Simulation summary

compound & space group & case & theory & remark & result & experimental value \\
\hline
rhombohedral Cd3 Se4 Zn1 & R3m & at a pressure of 2 GPa & PET-OMat-S+D3(BJ) (machine-learned potential) & without LO-TO splitting & highest zone-center phonon 232 cm⁻¹ & - \\
tetragonal Bi1 Mn2 Rh2 Sb1 & P-4m2 & - & PBEsol+DMFT & - & largest lasting moment of a d shell in the paramagnet 3.862 μB; largest instantaneous moment of a d shell 3.968 μB & - \\
tetragonal Ca1 P1 Pd2 Sb1 & I4mm & - & r2SCAN-L & - & volume 19.9 Å³ per atom & - \\
rhombohedral Al5 N2 P3 & R3m & - & GGA-PBEsol & - & formation energy -0.61 eV per atom & - \\
trigonal Ce2 N2 Se1 & P-3m1 & biaxially strained by -3% in the (0001) plane, cell otherwise fixed & GGA-PBEsol & - & energy relative to the unstrained cell 33.77 meV/atom; mean in-plane stress, positive in tension -10.45 GPa & - \\
tetragonal zinc tin diphosphide (ZnSnP$_{2}$) & P-4m2 & at a pressure of 8 GPa & DD-RSH-CAM & - & calculated band gap 1.54 eV & ZnSnP2 (I-42d) at ambient pressure: band gap = 1.66 eV \\
NaMg2AlS4 & I-42m & -2.4% biaxial strain in the (100) plane & DSH & - & calculated smallest direct gap 5.589 eV & - \\
tetragonal Co2 Nb1 Rh1 & P4/mmm & - & SevenNet-l3i5 (machine-learned potential) & - & bulk modulus 207 GPa & - \\
monoclinic Ba2 Ca1 Sn1 Te4 & P2/m & - & GGA-PBEsol & - & elastic Debye temperature 192.5 K & - \\
hexagonal Ga1 In1 S1 Se1 & P6$_{3}$mc & +1.5% [1-100]/[0001] shear strain & r2SCAN+D3(BJ) & without LO-TO splitting & highest zone-center phonon 312 cm⁻¹ & - \\
monoclinic Co3 Cu1 Pt2 & P2/m & - & GGA-PBEsol & - & formation energy 0.02 eV per atom & - \\
Sr4SeTeS2 & Cmmm & - & PET-OMat-S (machine-learned potential) & - & formation energy -1.98 eV per atom & - \\
cubic Cu1 Ga1 Ir1 Pd1 & F-43m & - & optB88-vdW & without LO-TO splitting & highest zone-center phonon 209 cm⁻¹ & - \\
tetragonal Al2 Cu2 Ir1 Mo2 Ni1 & P-4m2 & - & PET-OMat-S (machine-learned potential) & doubtful: it relaxed to a cell whose proportions differ from the given one's by over 8% & lowest optical phonon at the zone centre (negative if imaginary) 75.22 cm⁻¹ & - \\
orthorhombic Cu3 La2 Ni1 & Pmm2 & - & r²SCAN & - & electron-phonon coupling constant λ 0.643; electrons' mean free path at 300 K 3.914 nm & - \\
Al2WO6 & P-31m & -1.2% biaxial strain in the (0001) plane & DD-r2SCANH & - & calculated band gap 4.60 eV & - \\